Q: What does HSE06 on r²SCAN geometries give for a Ga atom (bonded to 4 O; 3.68 Å from the defect) at an O vacancy holding one H (charge -1; as H on metal; the missing O was bonded to 2 In and 1 Zn; nearest metals In at 1.6 Å, In at 1.8 Å, Zn at 2.2 Å, Zn at 2.6 Å and In at 3.4 Å) in InGaZnO$_{4}$ (amorphous, low density, 5.24 g/cm³) (remark: such values missed their lab check; a learned potential made the glass; metals trap two of the electrons, and in HSE06 such forms are almost never as stable as charge +1; the sign means little, as η is near 1)?
A: The gallium-71 quadrupolar coupling C_Q is -7.8 MHz.